* BaPb3Dy2Ta2O12 (P21): r2SCAN elastic shear modulus 59 GPa, tensile modulus 152 GPa
* CdZn3Ni4Pd2Pt2O16 (Pmm2): r2SCAN+U volume 11 Å³/atom
* cubic Be4 Cu3 Ni1 (#229), spin-orbit: if heavy: isotropic Eliashberg theory in r2SCAN r2SCAN-based isotropic Migdal–Eliashberg critical temperature corrected for spin-orbit interaction where applicable 0.1 K
* hexagonal Sc1 Se1 (#194): phonons alone in PBEsol, at 300 K electron MFP at 300 K 6.4 nm
* cubic Bi3 La1 Sr3 (#198): HSE06 theoretical band gap Eg 1.1 eV
* TbPbSn2 (P4/mmm): r2SCAN+rVV10 (remark: 4f moments left out) magnetization M 0.0 μ_B/atom
* tetragonal B2 N3 Nd3 Ni2 (#139): r2SCAN elastic shear modulus 93 GPa, tensile modulus 235 GPa
* KSmO2 (I41/amd): r2SCAN+rVV10 (remark: 4f moments left out) magnetization M 0.0 μ_B/atom
* chalcopyrite CdSiAs2 (#122): r2SCAN, quasi-harmonic to first order mean linear thermal expansion coefficient at 300 K from r2SCAN 5.9 ×10⁻⁶ K⁻¹, mean αL (r²SCAN, 300–1000 K) 6.5 ×10⁻⁶ K⁻¹, thermodynamic Gruneisen parameter γth at T = 300 K from the r2SCAN meta-GGA 0.75, thermal pressure coefficient αK_T at 300 K calculated with r²SCAN 1.18 MPa/K, r2SCAN a-axis CTE at 300 K 8.4 ×10⁻⁶ K⁻¹, linear thermal expansion coefficient along the b axis at 300 K (r2SCAN) 8.4 ×10⁻⁶ K⁻¹
* beta-As2Te3, temperature: 600, bands: hse06, carriers: electrons, doping: 19: strained cells' stresses (r2SCAN+rVV10) input longitudinal modulus for the AMSET calculation 64 GPa
* orthorhombic Ca3 O8 Sc4 (#63): r2SCAN enthalpy of formation -3.4 eV atom⁻¹
* (100) cubic B1 Ca1 Ni3 surface (#221): r2SCAN surface energy 1.5 J m-2
* hexagonal In3 Ni2 Sc3 (#189): r2SCAN, from the Fermi surface average plasma frequency ωp 3.97 eV
* AlS2 (P-3m1): rev-vdW-DF2 volume 18 Å³/atom
* trigonal Au1 Cu2 Te6 Y3 (#157), temperature: 300: r2SCAN max. principal κL (300 K, BTE, r2SCAN) 1.07 W/(m·K), average lattice thermal conductivity κL at 300 K without isotope scattering (Boltzmann transport equation, r2SCAN) 1.01 W/(m·K), Γ_4ph/Γ_total of heat-carrying phonons at 300 K (r2SCAN, BTE) 17.3 %, phonon mean free path at 50% cumulative lattice thermal conductivity at 300 K (BTE, r2SCAN) 60.1 nm, BTE-calculated LTC along the a axis at 300 K using r2SCAN 1.07 W/(m·K), phonon thermal conductivity along b at 300 K from r²SCAN Boltzmann transport calculations 1.07 W/(m·K)
* triclinic S2 Sc1 Te2 Y1 (#1): r2SCAN volume 26 Å³/atom